First-principles data

According to r²SCAN+U, BaCaCu2O4 [P4/mmm] has a volume of 13.3 Å³/atom.
According to AMSET without the carriers' screening of phonons (r²SCAN's bands fitted to HSE06's, with spin-orbit coupling), BeZnTe$_{2}$ [P$\bar{4}$m2] has a Seebeck coefficient with 10¹⁹ electrons per cm³ at 600 K by AMSET of -286 μV/K, a rate at which polar phonons scatter electrons in the pure crystal at 600 K of 66.5 per ps, a share of polar phonons in the pure crystal's scattering of electrons at 600 K of 94 % and a conductivity with 10¹⁹ electrons per cm³ at 600 K by AMSET of 70 S/cm.
According to r²SCAN+rVV10, Sn$_{2}$Sr$_{5}$As$_{6}$ [Pbam] has a density of 4.99 g/cm³, an energy above competing phases of -16 meV/atom and a cohesive energy of 3.78 eV/atom.
At the r²SCAN level, Ti4Ta3Ni [Im-3m] shows a volume of 16.4 Å³/atom.